Ba2SrV3O9 (P-3m1) by DFT (PBEsol) (remark: doubtful: the cell and its end members may not have kept one structure) -> energy of mixing ΔE_mix (reference states: BaVO3 and SrVO3, both in space group Pm-3m) 5.431 meV atom⁻¹